DFT results

MoOBr3 adsorbed on Si-terminated hexagonal MoSi2(10-11) by r2SCAN+rVV10//rev-vdW-DF2 (remark: the same calculation in rev-vdW-DF2 missed its lab check on binding energies; the surface itself rearranges; some starts fell apart, so it may be short-lived) => harmonic Gibbs free energy of adsorption at 10 Pa and 200 °C -2.07 eV, harmonic Gibbs free energy of adsorption at 10 Pa and 300 °C -1.76 eV, harmonic Gibbs free energy of adsorption at 10 Pa and 400 °C -1.45 eV